Within rev-vdW-DF2, subsurface interstitial N under the ferromagnetic Co(0001) surface (the most weakly bound atom of an adsorbed layer of 10.5 N atoms/nm² (5 per cell), with the others left on the surface, most stable site 2.15 to 4.3 Å deep) is found to have a height of N above the clean surface's top atoms of -2.87 Å, a distance from N to the nearest Co of 1.82 Å, a distance from N to the nearest other N of the layer of 4.35 Å, a Bader charge of N of -1.06 e and a change in the slab's magnetic moment of -10.1 μB. Within rev-vdW-DF2, the transition state for diffusion of N into the Si-terminated hexagonal MoSi2(10-11) surface (N adlayer at 9.8 atoms nm⁻², 7 per cell, its weakest-bound atom between the most stable site no deeper than 2.15 Å and the most stable site 2.15–4.3 Å deep, other adatoms left on the surface) (remark: the layer reconstructs the surface, and other reconstructions may be lower) is found to have a height of N above the clean surface's top atoms of -2.00 Å, a distance from N to the nearest Si of 1.71 Å, a distance from N to the nearest Mo of 1.94 Å, a distance from N to the nearest other N of the layer of 3.03 Å and a Bader charge of N of -1.63 e. Within rev-vdW-DF2, interstitially dissolved N in the subsurface region of NiSi(010) terminated by Ni and Si (axes b < a < c, 1.7 N atoms/nm², most stable site 2.15 to 4.3 Å deep) (remark: run without spin, though it may be magnetic) is found to have a height of N above the clean surface's top atoms of -3.09 Å, a distance from N to the nearest Si of 1.74 Å, a distance from N to the nearest Ni of 1.94 Å and a Bader charge of N of -1.82 e.